compound & symmetry & method & remark & formation energy [eV per atom] \\
\hline
aluminum tin telluride (Al2SnTe) & I-42d, tetragonal & WC & - & -0.08 \\
intermetallic CaRhIn2 & Cmcm, orthorhombic & optPBE-vdW & - & -0.53 \\
calcium cadmium zinc silicide (CaCdZnSi2) & I-4m2, tetragonal & SCAN & doubtful: it includes the strain energy of another functional's geometry & -0.19 \\
intermetallic Ca2Co3Ag & R-3m, rhombohedral & vdW-DF-C09 & doubtful: it includes the strain energy of another functional's geometry & 0.07 \\
ordered AgZnAl0.5Ga0.5S3 & P1, triclinic & hybrid DFT (HSE06) & - & -0.82 \\
hafnium tantalum arsenide (Hf2Ta3As4) & Cm, monoclinic & DFT (PBEsol) & - & -0.58 \\
potassium strontium arsenide (KSrAs) & P4/nmm, tetragonal & hybrid DFT (HSE06) & - & -0.87 \\
strontium tantalum platinum silicide (Sr2TaPt4Si3) & P-4m2, tetragonal & DFT (PBEsol) & - & -0.82 \\
Pt3Fe4 & I4/mmm & MACE-MPA-0 (machine-learned potential) & - & -0.11 \\
ScMnAu2 & P4/mmm & DFT (r2SCAN) & not the ground state & -0.56 \\
indium bismuth sulfide (In2BiS4) & Imma, orthorhombic & PET-MAD-S 1.6 (machine-learned potential) & doubtful: it relaxed to a cell whose proportions differ from the given one's by over 8% & -0.56 \\
intermetallic Ru2RhNi2Ga5 & R-3m, rhombohedral & r²SCAN-L & doubtful: it includes the strain energy of another functional's geometry & -0.39 \\